Simulation summary

According to one-shot HSE06 on r2SCAN+rVV10 orbitals and geometries, a vacuum-separated Hf₀.₅Zr₀.₅O₂ (011) slab containing 8 cation layers and constructed from the monoclinic structure (space group P21/c) (alternating Hf/Zr layers, coverage of 4 H₂O per 38 Å² surface cell on each side) (remark: not checked against measurements; some molecules are loosely bound and turn easily; sensitive to the arrangement of H; the k-mesh can miss a band edge) has a bulk-based electron affinity of the surface with the higher vacuum level of 0.60 eV and an electron affinity (EA) based on the bulk conduction band edge, on the side where the vacuum level is lower of 0.54 eV.
At the HSE06 on r2SCAN+rVV10 geometries level, a vacuum-separated ZrO₂ (100) slab containing 4 cation planes and constructed from the non-centrosymmetric orthorhombic structure (space group Pca2_1) (polar axis along c, 2 O per surface replaced by 2 F each, per 26 Å² cell) (remark: not checked against measurements; the k-mesh can miss a band edge) shows an average bulk-based EA of the two surfaces of 4.76 eV.
According to one-shot HSE06 on r2SCAN+rVV10 orbitals and geometries, a vacuum-separated HfO₂ (110) slab containing 8 cation planes and constructed from the non-centrosymmetric orthorhombic structure (space group Pca2_1) (polar axis ∥ c, 1 O_ads (peroxide)/36 Å² on each face) (remark: not checked against measurements; the k-mesh can miss a band edge) has a bulk-based electron affinity of the surface with the higher vacuum level of 3.04 eV and an electron affinity (EA) based on the bulk conduction band edge, on the side where the vacuum level is lower of 1.21 eV.
According to HSE06 on r2SCAN+rVV10 geometries, a free-standing (110) film of 2 cation layers cut from rutile (P42/mnm) TiO2 (bare) (remark: not checked against measurements; the k-mesh can miss a band edge) has an average bulk-based EA of the two surfaces of 4.45 eV.